First-principles data

With hybrid DFT (HSE06), we obtain for the (110) surface of Ta3Ru4Al (P4/mmm) (4.3 Å film) a mean density of states in a window of roughly ±0.2 eV centred on E<sub>F</sub> of 0.508 states/eV per atom.

Calculations on the orthorhombic CsNa<sub>2</sub>F<sub>3</sub> (0 1 0) surface (Immm) (4.6 Å slab) with DFT (r2SCAN) yield a calculated bandgap energy of 6.08 eV.

Calculations on Ni3PtAg5 (Imm2) with hybrid DFT (HSE06) (remark: doubtful: it includes the strain energy of another functional's geometry) yield an alloy formation enthalpy from the I4/mmm parent compounds Ni<sub>4</sub>Ag<sub>5</sub> and Pt<sub>4</sub>Ag<sub>5</sub> of -125.8 meV per atom.

With SevenNet-l3i5 (machine-learned potential), we obtain for a neutral Sn interstitial in La2Rh4CuSn3 (P-4m2) (30-atom cell, from the pure elements) (remark: doubtful: it relaxed to a cell whose proportions differ from the given one's by over 8%) a formation energy E<sub>f</sub> of 0.86 eV.